orthorhombic MgZn6Ga2 (010) surface (Immm), 14.9 Å slab | r²SCAN | average nearest-neighbor distance: 2.582 Å | film thickness measured between the outermost atomic centers: 14.01 Å | minimum interatomic distance: 2.499 Å
TaRh2 (Cmcm), (001) surface, 9.7 Å film | vdW-DF2 | electronic density of states near the Fermi level (within about 0.2 eV): 0.679 states/eV per atom
rhombohedral Li2NbOsO6 (R-3), vanadium atom occupying an osmium lattice site, site fraction 1/4 | HSE06 (remark: not the ground state) | net spin magnetization integrated over the cell: 9 μB | highest spin moment of any atom: 1.391 μB
monoclinic Ca2In2Bi3 (001) surface (C2/m), 10.5 Å slab | optB88-vdW | E_vac − EF: 4.13 eV
tetragonal CaRhPtGa2 (100) surface (P4/nmm), 4.2 Å slab | PBEsol (remark: doubtful) | electronic density of states near the Fermi level (within about 0.2 eV): 0.505 states/eV per atom
langasite-type Ca3Al3Si2NbO14, Pb_Al, site fraction 1/6 | r²SCAN+rVV10 | net spin magnetization integrated over the cell: 1 μB | highest spin moment of any atom: 0.181 μB
Sr2YSbO6 (R-3), (11-20) surface, 5.9 Å film | PBEsol | electron affinity: 3.11 eV
Ru (10-11) surface, 10.2 Å slab | r²SCAN | average nearest-neighbor distance: 2.578 Å | film thickness measured between the outermost atomic centers: 8.343 Å | minimum interatomic distance: 2.521 Å
cubic MgYPdAu (110) surface (F-43m), 4.8 Å slab | PBEsol | E_vac − EF: 3.24 eV
rhombohedral Y3In4 (R-3), B_i (q = 0), simulation box of 28 atoms | HSE06 | electronic density of states near the Fermi level (within about 0.4 eV): 0.494 states/eV per atom
Sr2MgPt2Sn3 (Cm), (010) surface, 6.6 Å film | vdW-DF3-opt1 | E_vac − EF: 3.80 eV
monoclinic La2Ru2Zn (C2/m), La_Ru (q = 0), 30-atom supercell, referenced to the pure elements | PET-MAD-S 1.6 (machine-learned potential) | defect formation energy: 0.42 eV
Ta4AuC2As (P-6m2) | PBEsol | electronic density of states near the Fermi level (within about 0.4 eV): 0.368 states/eV per atom
orthorhombic ordered Mg0.25Hg0.75Se0.25Te0.75 (Pmm2) | LDA (remark: doubtful: it includes the strain energy of another functional's geometry) | formation energy from the elements: -0.37 eV atom⁻¹
K2AuCoO4 (Amm2), (010) surface, 11.1 Å film | HISS | highest spin moment of any atom: 1.784 μB
monoclinic Mn4FeNi5 (110) surface (C2/m), 7.7 Å slab | HSEsol | E_vac − EF: 3.89 eV
CaCl2-type PtO2 (001) surface, 4.7 Å slab | r²SCAN | E_vac − EF: 5.58 eV
hexagonal Ti2SnN (P6_3/mmc) | PET-OMAD-S (machine-learned potential) | formation energy from the elements: -1.26 eV atom⁻¹
monoclinic ScSbO4 (001) surface (P2_1/c), 10.5 Å slab | r²SCAN | theoretical direct band gap: 2.698 eV
cubic WMn2Si (Fm-3m), Mo_W, site fraction 1/8 | HSE06 | electronic density of states near the Fermi level (within about 0.4 eV): 0.230 states/eV per atom
tetragonal MgCuIn4 (I4/mcm), Cd_Mg, site fraction 1/4 | r²SCAN+rVV10 | electronic density of states near the Fermi level (within about 0.4 eV): 0.278 states/eV per atom
tetragonal SrYAgIn (I-4m2) | r²SCAN | electronic density of states near the Fermi level (within about 0.4 eV): 0.563 states/eV per atom
BeCd4Te5 (Imm2) | PBEsol | effective mass of electrons: 0.09 m₀
monoclinic Y8P4Se3 (C2/m), V_P (q = 0) (site 3 of 3), 30-atom supercell, referenced to the pure elements | LDA (remark: doubtful: it includes the strain energy of another functional's geometry) | defect formation energy: 4.05 eV